According to DFT-r2SCAN, CsNa8B21O36 in I-4, no. 82 has an energy above the convex hull of 0.0 meV per atom, an atomisation energy per atom of 6.21 eV per atom and a crystallographic density D_x of 2.49 g/cm^3.
At the DFT-r2SCAN level, the (10-10) surface of Sr5V3O12(O2) in P63/m, no. 176 (SrO2 (out of Sr2O2) termination above O) shows a workfunction of 4.26 eV.
At the r2SCAN+U level, the MnSnF6 (10-14) surface in R-3, no. 148 (F termination above F) shows a tensile surface stress τ averaged over in-plane directions of 0.4 N/m.
At the DFT-HSE06 level, a substitutionally disordered alloy of CuB(S0.1095Se0.8905)2 in I-42d, no. 122 shows a separation between the VBM and the conduction-band edge close to wave vector (0.23, 0, 1) of 2.62 eV and a separation between the VBM and the conduction-band edge close to wave vector (0.63, 0, 0) of 2.75 eV.
At the DFT-r2SCAN level, the Ti2AlN (0001) surface in R-3m, no. 166 (Al termination above Ti) shows a workfunction of 4.01 eV.
At the r2SCAN on a learned potential's paths level, O diffusing interstitially in CaFe2O4-type BaLa2O4 (ion charge: -2, path: the easiest) shows an E_m of 1.00 eV.
At the DFT-r2SCAN level, the La5Cu5O13 (100) surface in P4/m, no. 83 (half a plane of La termination above CuO) shows a tensile surface stress τ averaged over in-plane directions of 1.8 N/m.
According to DFT-r2SCAN, the neutral Sc vacancy in Gd2S3-type scandium oxide in Pnma, no. 62 (4c site (0.18, 0.25, 0.2), under Sc-rich conditions) has a formation energy of 11.94 eV.
According to DFT-r2SCAN, the cubic barium fluoride (331) surface in Fm-3m, no. 225 (F termination above Ba, from the bulk band edges) has a CBM depth below vacuum of -0.05 eV.
At the DFT-r2SCAN level, the complex formed by the O vacancy and a Na dopant on a Mg site in rock-salt magnesium oxide shows a lowest energy found at a separation of 3.64 Å relative to the nearest-neighbor pair (charge state +1) of 0.60 eV and a lowest energy found at a separation of 4.7 Å relative to the nearest-neighbor pair (charge state +1) of 0.47 eV.
At the DFT-r2SCAN level, the L12 NbRh3 (110) surface (2 Rh termination above NbRh) shows a workfunction of 4.24 eV.
According to DFT-r2SCAN, the α-yttrium trialuminide (0001) surface (YAl3 termination above YAl3) has a surface energy per unit area of 1.40 J/m^2.
At the DFT-r2SCAN level, the Sr2PtSbO6 (100) surface in C2/m, no. 12 (Sr termination above O) (remark: The ionisation energy lies outside the usual range, so it may be wrong) shows a sphere-integrated magnetisation of the outermost platinum atoms of 0.38 Bohr magnetons.
According to r2SCAN with HSE06 band edges, a Li dopant on a Cd site in Cd2ZnO3 in Imm2, no. 44 (optimal growth conditions for forming the defect) (remark: further charges may be stable) has a defect formation energy ΔH_D,q (q = +1, E_F = E_V) of 2.06 eV, a defect formation energy ΔH_D,q (q = 0, E_F = E_V) of 1.77 eV and a defect formation energy ΔH_D,q (q = -1, E_F = E_V) of 1.98 eV.
At the r2SCAN+rVV10 with HSE06 band edges level, the S vacancy in SrAu2S2 in I41/amd, no. 141 (optimal growth conditions for forming the defect) shows an E_form (E_F at midgap) of 1.80 eV.
At the r2SCAN with HSE06 band edges level, As on Se's site in Ta2Pt3Se8 in Pbam (site 4g at 0.03 0.84 0) shows a (+1/0) donor level above the valence band of 0.23 eV, a (+1/0) donor level below the conduction band of 0.93 eV, a (0/-1) acceptor level above the valence band of 0.58 eV and a (0/-1) acceptor level below the conduction band of 0.58 eV.
At the r2SCAN with HSE06 band edges level, a Si dopant on a vanadium site in BiZn2VO6 in P-1, no. 2 (remark: further charges may be stable) shows a ZPL (e⁻ capture at q = 0) of 3.11 eV, a Franck–Condon relaxation energy on electron trapping by the 0 charge state of 0.83 eV, a mean phonon energy ħω for electron capture at q = 0 of 45 meV, a lower limit of the Huang-Rhys parameter for electron capture at q = 0 of 18.5, a classical electron capture barrier ΔE_b (initial charge 0) of 1.57 eV and a PL band maximum ħω_max for radiative capture of a CBM electron in charge state 0 of 2.28 eV.
At the r2SCAN with HSE06 band edges level, the Ga vacancy in Ti2Ni2GaSb in I-42d, no. 122 (remark: further charges may be stable) shows a ZPL energy for hole capture by the 0 charge state of 0.41 eV, a lattice reorganization energy λ (h⁺ capture, initial q = 0) of 0.09 eV, an emission peak energy for radiative hole capture in charge state 0 of 0.32 eV and a spectral width of the emission at room temperature (h⁺ capture, initial q = 0) of 0.16 eV.
At the r2SCAN+rVV10 with HSE06 band edges level, Pm on Ge's site in BaGeSiS4 in P21/m shows a ZPL energy for hole capture by the 0 charge state of 2.66 eV, a lattice reorganization energy λ (h⁺ capture, initial q = 0) of 0.85 eV, a mean phonon energy ħω for hole capture at q = 0 of 32 meV, a lower bound on the Huang–Rhys factor S for hole capture in charge state 0 of 26.9, a classical barrier for nonradiative hole capture in charge state 0 of 0.96 eV and an emission peak energy for radiative hole capture in charge state 0 of 1.81 eV.
At the r2SCAN+rVV10 level, the neutral S vacancy in ordered WSe0.5S1.5 in Pm, no. 6 (S-rich growth, Wyckoff site 1b at x = 0.33, y = 0.5, z = 0.24) shows a formation energy before relaxation of 3.51 eV and a change in total magnetization of 0.0 Bohr magnetons.
According to DFT-HSE06, F on O's site next to a vacancy of Hf in HfO2 in Pca21 (remark: F_O–v_Hf(+1) can rearrange into a lower defect; the host may rearrange around F_O–v_Hf(+1); F_O–v_Hf can rearrange into a lower defect; v_Hf(0) can rearrange into a lower defect; the host may rearrange around v_Hf(0); v_Hf can rearrange into a lower defect) has a binding energy E_b for F_O (q = +1) + V_Hf (q = 0) → (F_O-V_Hf) (q = +1) (energy cost of separating the pair) of 0.59 eV.
According to DFT-HSE06, the complex formed by a Si dopant on an Al site and a Cl dopant on an O site in alpha-alumina in R-3c, no. 167 (remark: Cl_O–Si_Al(-2) has rearranged away from the named sites; the host may rearrange around Cl_O–Si_Al(-2)) has a (-1/-2) double acceptor level above the valence band of 7.56 eV and a (-1/-2) double acceptor level below the conduction band of 0.54 eV.
According to DFT-HSE06, the Ba2Mn2OSe2F2 (101) surface in I4/mmm, no. 139 (half a plane of MnO termination above Ba, from the bulk band edges) has an ionization potential (IP) of 3.50 eV.
At the DFT-HSE06 level, the complex formed by an O dopant on a N site and a Ca dopant on an Al site in w-aluminum nitride shows a binding energy E_b for p-type limit, E_F = E_v (energy cost of separating the pair) of 0.47 eV, a binding energy E_b for E_F = E_v + E_g/2 (energy cost of separating the pair) of 1.45 eV, a binding energy E_b for n-type limit, E_F = E_c (energy cost of separating the pair) of 0.53 eV and a binding energy E_b for neutral defects (energy cost of separating the pair) of 5.73 eV.